Simulation summary

Formula; Symmetry; System; Method; Remark; Result
the aqueous oxidation of the Ge-H bond of Ge(GeH3)3-H (a cluster model of germanium) by H2SO5; -; 3 further explicit waters, etchant at 1 mol/L, its parts already together, one-step oxidation; B3LYP-D4/C-PCM; "this method missed its lab check; B3LYP-D4 and ωB97M-V disagree, so the saddle may be misplaced; ωB97M-V's barriers for Ge and SiGe are far above those from measured etch rates"; Gibbs energy rise at 25 °C (between the two points that set ωB97M-V's barrier) 79.1 kJ/mol
oxidation by aqueous H2SO5 of the Si–Si bond in silicon modeled as a SiH2F–SiH3 cluster; -; stepwise oxidation by 1 molar preassociated etchant with 3 added explicit waters; ωB97M-V/C-PCM//B3LYP-D4; this method missed its lab check; "Gibbs energy of the reactant complex relative to the separated reactants (25 °C) 30.4 kJ/mol; Gibbs energy of the first transition state relative to the separated reactants (Si-O forms and H transfer, 25 °C) 97.7 kJ/mol; Gibbs energy of the intermediate relative to the separated reactants (adduct, 25 °C) 83.0 kJ/mol; Gibbs energy of the second transition state relative to the separated reactants (Si-O forms, Si-Si breaks, O-O breaks and 2 H transfers, 25 °C) 103.6 kJ/mol; Gibbs energy of the product complex relative to the separated reactants (25 °C) -514.0 kJ/mol"
(110) facet of MgF2; -; "ligand transfer F* + AlCl(CH3)2 → CH3* + AlFCl(CH3), which hands CH3 to a top Mg atom (originally bonded to 5 F; already with 1 CH3 in place of as many F), 1.58 nm² surface cell"; r2SCAN+rVV10; the ligand ends on another atom; zero-point correction to the reaction energy (from the separated reactants to the separated products) -0.01 eV
2-atom Bi cluster on the bare GaAs(110) surface; -; lowest-energy structure found, unreacted with the surface; r2SCAN+rVV10; this method missed its lab check; "binding energy per atom against isolated adatoms (positive if bound) 0.31 eV; energy to detach one atom as an isolated adatom 0.62 eV; binding energy per atom against free atoms (positive if bound) 2.08 eV"
α-cristobalite SiO2(101) with 4.9 single silanols per nm²; -; "band of the torsion of CH3 bonded to C (mixed with the skeletal bend at N bonded to two C and Hf; 2 modes per cell) at the reacting site after the step O-H* + Hf(NEt2)4 → O-Hf(NEt2)3* + HNEt2, 1.6 nm² cell"; DFT (PBEsol); "such values missed their lab check in r2SCAN+rVV10; the product may have lower forms; less sure, as it couples to atoms that were held"; harmonic wavenumber (intensity-weighted mean) 297 cm-1
hydroxylated (-111)-oriented monoclinic HfO2 surface with 2.3 × 10¹⁴ terminal and 2.3 × 10¹⁴ bridging OH per cm²; -; band of the symmetric Ru-C stretch of CH bonded to two C and Ru (one mode per cell) at the reacting site after the step O-H* + RuCp2 → O-Ru(C5H5)* + CpH, cell area 1.3 nm²; DFT (PBEsol); the product may have lower forms; mean length of the stretching bonds 2.127 Å
Ga-Zn-O in the amorphous phase (Ga:Zn at. ratio 1:1); -; "Zn atom (bonded to 3 O; to 4 O without the defect; 1.79 Å from the defect) at an O vacancy (charge 0; the missing O was bonded to 1 Ga and 2 Zn; nearest metals Ga at 1.5 Å, Zn at 1.6 Å, Zn at 1.8 Å, Zn at 2.9 Å and Zn at 3.8 Å)"; LAK on r2SCAN geometries; "such values missed their lab check; a learned potential made the glass"; quadrupole coupling C_Q of ⁶⁷Zn -24.1 MHz
clean Ni(111); -; "surface Ni atom (bonded to 9 Ni, and to Cl of the adsorbate; level with the adsorbate-free surface's top heavy atom; one of 7 alike) beside the adsorbed product of the step MoCl5 → MoCl4* + Cl*, surface coverage 1.20 nm⁻²"; r2SCAN+rVV10; the product may have lower forms; "shortest bond length Ni-Ni 2.43 Å; longest bond length Ni-Ni 2.51 Å; bond length Ni-Cl (to the adsorbate) 2.58 Å"
NF3 adsorbed on bare Pd(111); -; coverage 0.95 per nm², intact; vdW-DF2; "the same calculation in r2SCAN+rVV10 missed its lab check; at best metastable, as a reacted form is lower in r2SCAN+rVV10"; adsorption energy (negative if bound) -0.22 eV
SiF2I2 adsorbed on the (110) facet of tetragonal-phase MoSi2 terminated by molybdenum and silicon; -; -; detailed balance with unit sticking on rev-vdW-DF2; this method missed its lab check on binding energies; "log10 of the desorption rate constant in s⁻¹ (200 °C) -5.4; log10 of the desorption rate constant in s⁻¹ (300 °C) -1.5; log10 of the desorption rate constant in s⁻¹ (400 °C) 1.1"
amorphous phase of In-Ga-Zn-O with 3:1:1 cation stoichiometry; -; "Ga atom (neighbours O at 1.91, 1.96, 1.97, 1.98 and 2.18 Å; H at 1.76 Å; nearest metal Zn at 2.91 Å; 1.76 Å from the defect) at interstitial H (charge -1; as H on metal; nearest metals Ga at 1.8 Å, In at 1.9 Å, Zn at 3.0 Å, In at 3.4 Å and In at 3.4 Å)"; HSE06 ΔSCF on r2SCAN geometries; "not checked against measurements; a learned potential made the glass; usually not the lowest form at this charge; without the cell's charged background, about 0.2 eV higher per unit of positive charge"; core-level Ga 2p binding-energy shift (relative to its element's mean in the defect-free film) -0.22 eV
hexagonal La2O3; P-3m1, #164; C substituting for O, M_tot = 2 μ_B at q = +2, M_tot = 1 μ_B at q = +1; HSE06 hybrid DFT; "one charge is never the lowest (negative U); the host also self-traps holes; such barriers missed their lab check, and real ones can be far lower"; "classical capture barrier from the configuration-coordinate curves (hole capture at charge +1) 1.15 eV; Marcus capture barrier (hole capture at charge +1) 0.93 eV"